ordered In0.5Ga0.5Te (R3m, No. 160) was studied in r²SCAN+rVV10, where its density equals 4.19 g/cm³, its energy above competing phases equals 161 meV/atom and its cohesive energy equals 2.92 eV/atom.